Simulation summary

wurtzite CoO(0001) with 5.7 bridging OH per nm² (a model of native cobalt oxide), MoCl5 adsorbed on a full inhibitor layer of acetic acid (bound by AcOH + OH* → C2H3O2* + H2O; 5.7 per nm²), less one molecule per cell,, lateral cell area: 1.40 nm²
functional: transition-state theory on optB88-vdW//r2SCAN+rVV10
remark: not checked against measurements; it binds more strongly between the inhibitors; this method nearly closes the oxide's gap; with estimated vibrations
Arrhenius activation energy of molecular desorption (400 °C): 1.38 eV
log10 of the rate constant of molecular desorption in s⁻¹ (250 °C): 3.8
log10 of the rate constant of molecular desorption in s⁻¹ (400 °C): 6.7
log10 of the rate constant of molecular desorption in s⁻¹ (550 °C): 8.6

amorphous HfO2 with 6.7×10¹⁴ OH/cm², methoxo(methyl)bis(methylcyclopentadienyl)hafnium adsorbed on a full inhibitor layer of butylphosphonic acid (bound by BuPO3H2 + OH* → PC4H10O3* + H2O; 3.3 per nm²), less one molecule per cell,, lateral cell area: 1.19 nm²
functional: transition-state theory on r2SCAN+rVV10
remark: not checked against measurements; one patch of a glass that a learned potential made; with estimated vibrations
Arrhenius activation energy of molecular desorption (250 °C): 1.15 eV
log10 of the prefactor of molecular desorption in s⁻¹ (250 °C): 18.8
log10 of the rate constant of molecular desorption in s⁻¹ (150 °C): 5.0
log10 of the rate constant of molecular desorption in s⁻¹ (250 °C): 7.7
log10 of the rate constant of molecular desorption in s⁻¹ (350 °C): 9.4

Ru(0001) (clean surface), tetrakis(ethylmethylamido)hafnium adsorbed on a full inhibitor layer of trimethoxy(propyl)silane (bound by Si(nPr)(OMe)3 → SiC6H15O3* + ½ H2; 1.9 per nm²), lateral cell area: 1.57 nm²
functional: transition-state theory on optB88-vdW//r2SCAN+rVV10
remark: not checked against measurements; with estimated vibrations
Arrhenius activation energy of molecular desorption (250 °C): 1.04 eV
log10 of the rate constant of molecular desorption in s⁻¹ (150 °C): 8.0
log10 of the rate constant of molecular desorption in s⁻¹ (250 °C): 10.4
log10 of the rate constant of molecular desorption in s⁻¹ (350 °C): 12.0

β-Si3N4(0001) with mixed OH/NH termination (6.0 and 6.0 groups per nm², respectively), aniline adsorbed, lateral cell area: 1.50 nm²
functional: transition-state theory on HSE06-D3(BJ)//r2SCAN+rVV10
remark: not checked against measurements; the slab has a lower form
Arrhenius activation energy of molecular desorption (250 °C): 0.72 eV
log10 of the rate constant of molecular desorption in s⁻¹ (150 °C): 8.5
log10 of the rate constant of molecular desorption in s⁻¹ (250 °C): 10.2
log10 of the rate constant of molecular desorption in s⁻¹ (350 °C): 11.3
log10 of the rate constant of molecular desorption in s⁻¹ (450 °C): 12.0

W(110) (clean surface), tetrakis(dimethylamido)zirconium adsorbed on a full inhibitor layer of bis(dimethylamino)dimethylsilane (bound by SiMe2(NMe2)2 → SiC4H12N* + C2H6N*; 1.3 per nm²), lateral cell area: 1.48 nm²
functional: transition-state theory on optB88-vdW//r2SCAN+rVV10
remark: not checked against measurements; with estimated vibrations
Arrhenius activation energy of molecular desorption (250 °C): 0.85 eV
log10 of the rate constant of molecular desorption in s⁻¹ (150 °C): 8.8
log10 of the rate constant of molecular desorption in s⁻¹ (250 °C): 10.8
log10 of the rate constant of molecular desorption in s⁻¹ (350 °C): 12.1

Mo(110) (clean surface), TaCl5 adsorbed on a full inhibitor layer of aniline (bound by aniline → C6H6N* + ½ H2; 2.6 per nm²), less one molecule per cell,, lateral cell area: 1.54 nm²
functional: transition-state theory on optB88-vdW//r2SCAN+rVV10
remark: not checked against measurements; with estimated vibrations
Arrhenius activation energy of molecular desorption (400 °C): 3.29 eV
log10 of the rate constant of molecular desorption in s⁻¹ (250 °C): -14.1
log10 of the rate constant of molecular desorption in s⁻¹ (400 °C): -7.0
log10 of the rate constant of molecular desorption in s⁻¹ (550 °C): -2.5

amorphous Ta2O5 with 4.7 OH per nm², bis(ethylcyclopentadienyl)ruthenium adsorbed on a full inhibitor layer of bis(dimethylamino)dimethylsilane (bound by SiMe2(NMe2)2 + H* → SiC4H12N* + C2H7N; 3.1 per nm²), less one molecule per cell,, 1.27 nm² cell
functional: transition-state theory on r2SCAN+rVV10
remark: not checked against measurements; one patch of a glass that a learned potential made; the slab has a lower form; with estimated vibrations
Arrhenius activation energy of molecular desorption (250 °C): 0.64 eV
log10 of the prefactor of molecular desorption in s⁻¹ (250 °C): 18.2
log10 of the rate constant of molecular desorption in s⁻¹ (150 °C): 10.6
log10 of the rate constant of molecular desorption in s⁻¹ (250 °C): 12.1
log10 of the rate constant of molecular desorption in s⁻¹ (350 °C): 13.0

amorphous SiO2 with 4.1×10¹⁴ OH/cm², W(CO)6 adsorbed, lateral cell area: 1.45 nm²
functional: transition-state theory on optB88-vdW//r2SCAN+rVV10
remark: not checked against measurements; one patch of a glass that a learned potential made; the slab has a lower form
Arrhenius activation energy of molecular desorption (250 °C): 0.85 eV
log10 of the rate constant of molecular desorption in s⁻¹ (150 °C): 7.5
log10 of the rate constant of molecular desorption in s⁻¹ (250 °C): 9.5
log10 of the rate constant of molecular desorption in s⁻¹ (350 °C): 10.8
log10 of the rate constant of molecular desorption in s⁻¹ (450 °C): 11.7